Computed values

When vacancy-assisted Os migration in rhodium monosilicide (RhSi) (Pnma, No. 62) (substitutional on the Rh site, paired with a Rh vacancy, b < a < c setting) is calculated with RPBE on r2SCAN geometries (remark: not checked against measurements), the solute-vacancy binding energy (positive if they attract) is 0.20 eV.
When the reaction Mo(N(CH3)2)4* → Mo(N(CH3)2)3* + N(CH3)2* on Mo(321) precovered with 3.0 N(CH3)2 per nm² (lateral cell area: 1.67 nm²) is calculated with harmonic transition-state theory on rev-vdW-DF2 (remark: this method missed its lab check on clean surfaces' barriers; may be too fast, as any rise to the separated fragments isn't counted), the log10 of the forward rate constant in s⁻¹ (200 °C) is 9.9, the log10 of the forward rate constant in s⁻¹ (300 °C) is 10.5, the log10 of the forward rate constant in s⁻¹ (400 °C) is 10.9 and the log10 of the reaction probability per collision from the gas (300 °C, if the layer doesn't block it) is 0.0.
We ran HSE06 on r2SCAN geometries on an O atom (neighbours Ga at 1.86 Å (which has 4 O), Ga at 1.87 Å (4 O), In at 2.17 Å (5 O); 2.55 Å from the defect) at an O vacancy (charge +2; the missing O was bonded to 3 In and 1 Ga; nearest metals In at 2.0 Å, In at 2.2 Å, Ga at 2.4 Å, In at 2.8 Å and Zn at 3.6 Å) in low-density amorphous InGaZnO4 (4.75 g/cm³) (remark: such values missed their lab check; a learned potential made the glass; includes a lasting rearrangement of the glass) and found that its quadrupole coupling C_Q of ¹⁷O is 2.83 MHz and its field-gradient asymmetry η is 0.25.
When Ti(cyclo[CCHCHCHCH])(N(CH3)2)3 adsorbed on Si/Ti-terminated C54-TiSi2(131) (axes a < b < c) is calculated with optB88-vdW//rev-vdW-DF2 (remark: the same calculation in rev-vdW-DF2 missed its lab check; an adsorbate's ring lies on the surface, and has nearly left its metal; some starts fell apart, so it may be short-lived), the formation energy (against Ti(s), CH4(g), NH3(g) and H2(g)) is 6.52 eV.
When a C atom (in C13H17HfO; bonded to 3 H and O) of reacted Hf(MeCp)2Me(OMe) (split into C13H17HfO (on O) and CH3 (on Ru)) on (2×2)-O/Ru(0001) (0.25 ML, hcp hollow) (surface coverage 0.57 nm⁻²) is calculated with PBEsol ΔSCF on r2SCAN+rVV10 geometries (remark: not checked against measurements; other products may be lower), the core-level C 1s binding-energy shift (relative to C bonded to 3 H and O in gaseous Hf(MeCp)2Me(OMe), after adding the adsorbate-free surface's work function) is -0.54 eV.
We ran r2SCAN+rVV10 on a surface O atom (bonded to Ir, and to Ti of the adsorbate; 0.8 Å above the adsorbate-free surface's top heavy atom) beside reacted TiBr4 (split into Br3Ti (on Ir and O) and Br (on Ir)) on Ir(111) surface with a 1/4 ML (2×2) oxygen overlayer in fcc hollow sites (surface coverage 0.98 nm⁻²) (remark: other products may be lower) and found that its bond length O-Ir is 2.03 Å and its bond length O-Ti (to the adsorbate) is 1.76 Å.
We ran HSE06 on r2SCAN geometries on an In atom (bonded to 6 O; 3.92 Å from the defect) at an O vacancy holding one H (charge -1; as H on metal; the missing O was bonded to 2 In and 1 Ga; nearest metals In at 1.6 Å, Ga at 1.8 Å, In at 2.5 Å, Ga at 3.1 Å and Ga at 3.3 Å) in amorphous indium gallium oxide with an atomic In:Ga ratio of 1:2 (remark: such values missed their lab check, which had only other elements; a learned potential made the glass; metals trap two of the electrons, and in HSE06 such forms are almost never as stable as charge +1) and found that its quadrupole coupling C_Q of ¹¹⁵In is -163 MHz.
We ran HSE06 on r2SCAN geometries on a Ga atom (bonded to 5 O at 1.85 to 2.07 Å) in a-In–Ga–Zn–O with cation ratio In:Ga:Zn = 3:2:1 (non-defective cell, melt-quench realization 7) (remark: such values missed their lab check; a learned potential made the glass) and found that its quadrupole coupling C_Q of ⁷¹Ga is -28.0 MHz.
We ran optB88-vdW//rev-vdW-DF2 on tmeda adsorbed on Al-terminated NiAl(100) (tmeda: tetramethylethylenediamine) (remark: the same calculation in rev-vdW-DF2 missed its lab check) and found that its adsorption energy (negative if bound) is -1.83 eV and its formation energy (against CH4(g), NH3(g) and H2(g)) is 3.89 eV.
We ran DD-r2SCAN on Pt on C's site in C (Fd-3m) (in its lowest form at each charge) (remark: the spin is unsure) and found that its transition level above valence band (+1/0) is 2.63 eV, its pressure coefficient of the transition level's height above the valence band (+1/0) is 4 meV/GPa and its pressure coefficient of the transition level's depth below the conduction band (+1/0) is 2 meV/GPa.
We ran G0W0@ωB97X-D3(BJ)//ωB97X-D3(BJ) on gaseous CrO2(NEtMe)2 (name: bis(ethylmethylamido)dioxochromium) (remark: not checked against measurements) and found that its binding energy of occupied level 7 (counted from the highest, with levels of like energy grouped) is 12.6 eV, its binding energy of occupied level 8 (counted from the highest, with levels of like energy grouped) is 12.6 eV, its binding energy of occupied level 9 (counted from the highest, with levels of like energy grouped) is 12.8 eV, its binding energy of occupied level 10 (counted from the highest, with levels of like energy grouped) is 13.3 eV, its binding energy of occupied level 11 (counted from the highest, with levels of like energy grouped) is 13.5 eV and its binding energy of occupied level 12 (counted from the highest, with levels of like energy grouped) is 13.8 eV.
When an In atom (bonded to 5 O at 2.08 to 2.21 Å and 1 N at 2.27 Å; bonded to the added N; 3.4 Å into the amorphous In2O3 from the interface) at an O vacancy with added N (charge +5; 1.6 Å into the amorphous In2O3 from the interface) in a stack of bilayer of a-HfO2 on top of a-In2O3 is calculated with HSE06 ΔSCF (remark: atoms' shifts narrowly missed their lab check; one small model of the interface; includes a wider rearrangement of the stack; atoms move off their sites), the core-level In 3d binding-energy shift (relative to the same atom without the defect) is 0.90 eV.